{"formula": "BiAu3Pd4", "sg": "I4/mmm", "case": "(118) slab", "xc": "r2SCAN+rVV10", "surface energy [J/m²]": 1.29}
{"formula": "Er2Rb3SbS6", "sg": "C2/m", "case": "(20-1) slab", "xc": "r²SCAN", "surface energy [J/m²]": 0.44}
{"formula": "MgNi3N", "sg": "Pm-3m", "case": "(110) surface, no spin", "xc": "r²SCAN", "surface energy [J/m²]": 1.87}
{"formula": "Zn3Sr4Si3O13", "sg": "P-43n", "case": "(211) slab", "xc": "r²SCAN", "surface energy [J/m²]": 0.82}